Calculated properties

Crystal & Space group & Case & Functional & Result \\
\hline
trigonal dititanium carbide & R-3m & -1.5% biaxial strain parallel to (10-10), zero out-of-plane strain & MACE-MPA-0 (machine-learned potential) & E_strained − E_unstrained 6.554 meV atom⁻¹; mean in-plane stress σ_∥ (positive = tensile) -5.521 GPa \\
rock-salt HfN & Fm-3m & -2% uniaxial strain along [001] & SevenNet-0 (machine-learned potential) & E_strained − E_unstrained 6.227 meV atom⁻¹; uniaxial normal stress (compression negative) -8.958 GPa \\
iron palladium (FePd) & P6_3/mmc & shear strain of +3.6% between the [1-100] and [0001] directions & MEAM (force field) & E_strained − E_unstrained 1.547 meV atom⁻¹; tangential stress 1.006 GPa \\
ordered Hf0.5Zr0.5Se2 & - & atomically thin sheet, +2.4% in-plane biaxial strain & GGA-PBEsol & E_strained − E_unstrained 11.37 meV atom⁻¹; avg. in-plane σ_2D (tension > 0) 1.815 N/m \\
ordered Sn0.5Si0.5O2 & I4_1md & uniaxial [001] strain of +1%, laterally clamped & rigid-ion Morse (force field) & E_strained − E_unstrained 1.687 meV atom⁻¹; uniaxial normal stress (compression negative) 5.187 GPa \\
Bi3SbSe3Te3 & Cm & +3% biaxial strain parallel to (001), zero out-of-plane strain & GFN1-xTB (tight binding) & E_strained − E_unstrained 11.62 meV atom⁻¹; mean in-plane stress σ_∥ (positive = tensile) 1.933 GPa \\
tetrataenite (NiFe) & - & +2% strain applied along the [001] axis & MACE-MPA-0 (machine-learned potential) & E_strained − E_unstrained 3.196 meV atom⁻¹; uniaxial normal stress (compression negative) 4.526 GPa \\
ordered Mg0.25Zn0.75O & I-42m & biaxially strained by -1.5% in the (100) plane & GGA-PBE & E_strained − E_unstrained 1.790 meV atom⁻¹; mean in-plane stress σ_∥ (positive = tensile) -1.621 GPa \\